First-principles data

free-standing (100) slab of polar orthorhombic (Pca21) ZrO2 with 7 cation layers, bare slab, polar direction along c / r2SCAN+rVV10 (remark: not checked against measurements) / surface stress σs parallel to the 5.06 Å side of the cell (+ tensile, − compressive): 0.82 N/m / surface stress f⊥ (perpendicular to the 5.06 Å cell edge, positive for tension): 0.80 N/m / magnitude of the surface shear stress along the 5.06 Å cell edge: 0.03 N/m
a free-standing (001) film of 2 cation layers cut from tetragonal (P42/nmc) Hf0.5Zr0.5O2, indexed on a 3.6 × 3.6 × 5.2 Å cell, Hf and Zr in alternate planes, bare, held to its symmetry / r2SCAN+rVV10 (remark: not checked against measurements; keeps its phase only while its symmetry is held) / surface stress σs parallel to the 5.06 Å side of the cell (+ tensile, − compressive): 1.77 N/m / surface stress f⊥ (perpendicular to the 5.06 Å cell edge, positive for tension): 1.66 N/m / magnitude of the surface shear stress along the 5.06 Å cell edge: 5.65 N/m